Q: What does HSE06 give for monoclinic W₂SiN (space group P2, No. 3)?
A: The electronic density of states near the Fermi level (within about 0.4 eV) is 0.281 states/eV per atom.

Task: estimate the HSE06 result for the (010) surface of TaCo6Al5 (space group Cmmm) (6.1 Å film) (remark: doubtful).
Answer: WF 4.77 eV

Task: estimate the PBEsol result for orthorhombic Au₅Ag₆Sn(001) (space group Immm, No. 71) (6.1 Å thick) (remark: doubtful).
Answer: electronic density of states near the Fermi level (within about 0.2 eV) 0.332 states/eV per atom

Task: estimate the HSE06 result for the point defect La_Ba in trigonal Ba₆Pt₂Au (space group P3̄1m, No. 162) (1/18 substitution).
Answer: electronic density of states near the Fermi level (within about 0.4 eV) 0.611 states/eV per atom

Q: What does MACE-MPA-0 (machine-learned potential) give for the (001) surface of Ga4SiO8 (space group C2/m) (22.6 Å film)?
A: The γ_surf is 1.20 J/m2.

Task: estimate the LDA result for Hf substituting for Mo in Mo3Ir (space group Pm-3n) (16.7% Hf).
Answer: electronic density of states near the Fermi level (within about 0.4 eV) 1.015 states/eV per atom

Q: What does LDA give for the point defect Cuᵢ⁰ in trigonal Sn₅Ge₇ (space group P3m1, No. 156) (Sn-rich case, periodic cell with 36 atoms) (remark: doubtful: it includes the strain energy of another functional's geometry)?
A: The energy of formation is 1.24 eV.

Task: estimate the TASK result for a neutral Zn vacancy in ZnTiF6 (space group Fm-3m) (32-atom cell).
Answer: net μ_spin per cell 2 μB and maximum spin magnetic moment on a single atom 0.185 μB

Q: What does r2SCAN+D3(BJ) give for the point defect Br_S (site 2 of 3) in wurtzite-stannite Cu₂ZnGeS₄ (space group Pmn2₁, No. 31) (1/16 substitution)?
A: The calculated widest gap in the density of states around E_F is 0.372 eV and the calculated HOMO-LUMO energy gap ΔE_HL is 0.372 eV.
When undoped Cu2ZnGeS4 (orthorhombic, Pmn21) is measured, the band gap is 2.0 eV.

Q: What does BLYP give for the (001) surface of VB3 (space group C2/m) (16.5 Å film)?
A: The electronic density of states near the Fermi level (within about 0.2 eV) is 0.388 states/eV per atom.

Task: estimate the PBEsol result for TaNbZn6 (space group P4/mmm).
Answer: V/N 14.5 Å^3/atom

Q: What does HSEsol give for the (100) surface of RbGdTe4 (space group P4/nbm) (6.8 Å film)?
A: The electron affinity is 3.77 eV.

Q: What does LDA give for the point defect Li_Br⁰ in trigonal Li₂PdBr₆ (space group P3̄1m, No. 162) (supercell of 27 atoms)?
A: The calculated widest gap in the density of states around E_F is 0.558 eV and the calculated HOMO-LUMO energy gap ΔE_HL is 0.303 eV.

Q: What does r2SCAN+rVV10 give for the point defect Agᵢ⁰ in tetragonal Sc₂FeAg (space group P4/mmm, No. 123) (supercell of 32 atoms)?
A: The electronic density of states near the Fermi level (within about 0.4 eV) is 0.455 states/eV per atom.

Task: estimate the HSE06 result for the point defect Cᵢ⁰ in monoclinic LaAg₈Zn₄ (space group C2/m, No. 12) (26-atom supercell, referenced to the pure elements) (remark: doubtful: it includes the strain energy of another functional's geometry).
Answer: energy of formation 2.93 eV

Task: estimate the LDA result for a freestanding sheet of rhombohedral SbSe₂ (space group R3̄m, No. 166) (2-layer).
Answer: cleavage energy 0.30 J/m2

Task: estimate the PBEsol result for monoclinic Ba₂CPNBr₂ (space group Cm, No. 8).
Answer: direction-averaged hole mass m_h (harmonic mean) 1.812 m0, G_H 8.68 GPa, E_VRH 23.76 GPa, maximum phonon frequency at Γ (simulation cell) 1873 cm⁻¹, Poisson's ratio ν_H in the Hill approximation 0.368 and longitudinal wave speed c_L in a polycrystal 3.233 km/s

Q: What does r2SCAN+rVV10 give for monoclinic ordered Cd₀.₆Hg₀.₄S₀.₆Se₀.₄ (space group C2, No. 5)?
A: The effective mass of electrons is 0.07 m0.

Task: estimate the HSE06 result for tetragonal SrRuPF(100) (space group P4/nmm, No. 129) (4.0 Å thick) (remark: doubtful: it includes the strain energy of another functional's geometry).
Answer: γ_surf 1.20 J/m2

Task: estimate the PET-OMat-S+D3(BJ) (machine-learned potential) result for rhombohedral Sb₂SSe₂ (space group R3m, No. 160).
Answer: elastic tensor component C44 20.04 GPa and Poisson's ratio ν_H in the Hill approximation 0.298

Q: What does HSE06 give for the point defect Si_Mo⁰ in orthorhombic Ta₃MoSi₂ (space group Fmm2, No. 42) (36-atom supercell, referenced to the pure elements) (remark: doubtful: it includes the strain energy of another functional's geometry)?
A: The energy of formation is 1.73 eV.

Task: estimate the PBEsol result for orthorhombic RbSr₂BiO₅ (space group Immm, No. 71).
Answer: lowest optical phonon frequency at Γ (imaginary shown as negative) 56.15 cm⁻¹

Task: estimate the r2SCAN result for the point defect Co_Al⁰ in monoclinic Co₄PtNiAl₂ (space group C2/m, No. 12) (supercell of 32 atoms).
Answer: electronic density of states near the Fermi level (within about 0.4 eV) 0.795 states/eV per atom, near-E_F spin polarization -62.75 %, net μ_spin per cell 30.26 μB and maximum spin magnetic moment on a single atom 1.805 μB

Task: estimate the PBEsol result for tetragonal Ta₂WAl (space group P4/mmm, No. 123).
Answer: E_form -0.11 eV per atom

Task: estimate the PET-MAD-S 1.6 (machine-learned potential) result for the point defect Ru_Si in chalcopyrite MgSiP₂ (space group I4̄2d, No. 122) (1/10 substitution).
Answer: substitution energy 1.72 eV

Task: estimate the HISS result for monoclinic TiCr₂Te₅S (space group Cm, No. 8).
Answer: calculated energy gap 0.00 eV

Q: What does r2SCAN give for the point defect O_Cl in PbFCl-type CaHCl (1/16 substitution)?
A: The net μ_spin per cell is 1 μB and the maximum spin magnetic moment on a single atom is 0.845 μB.

Q: What does HSE06 give for tetragonal Cu₃In(100) (space group I4/mmm, No. 139) (3.8 Å thick) (remark: doubtful: it includes the strain energy of another functional's geometry)?
A: The γ_surf is 1.10 J/m2.

Q: What does HSE06 give for the point defect P_N (site 2 of 8) in trigonal W₂Mo₅CrN₈ (space group P3m1, No. 156) (12.5% P-doped)?
A: The electronic density of states near the Fermi level (within about 0.4 eV) is 0.297 states/eV per atom.

Task: estimate the HSE06 result for Sr2BiSbO2Te3 (space group Cm).
Answer: mixing energy relative to Sr₂Bi₂O₂Te₃ and Sr₂Sb₂O₂Te₃ in the C2/m structure -0.414 meV atom⁻¹

Task: estimate the r2SCAN result for a neutral Zr vacancy in Zr2TiS6 (space group P-3m1) (36-atom cell) (remark: doubtful: the moment doesn't fit the electron count, so bands are partly filled on this k-mesh).
Answer: net μ_spin per cell 0.668 μB and maximum spin magnetic moment on a single atom 0.140 μB

Q: What does LDA give for the point defect Nb_Hf (site 2 of 3) in monoclinic ordered Hf₀.₇₅Zr₀.₂₅S₁.₇₅Se₀.₂₅ (space group Pm, No. 6) (1/6 substitution) (remark: doubtful)?
A: The net μ_spin per cell is 0.993 μB and the maximum spin magnetic moment on a single atom is 0.567 μB.